With PET-OMat-S (machine-learned potential), we obtain for Cd3Be2S5 (space group R3m) a Voigt–Reuss–Hill shear modulus of 22.47 GPa, a polycrystalline Young's modulus (Hill) of 59.99 GPa, a C11 of 80.95 GPa, a C12 of 43.37 GPa, a C13 of 41.87 GPa and a C33 of 143.5 GPa.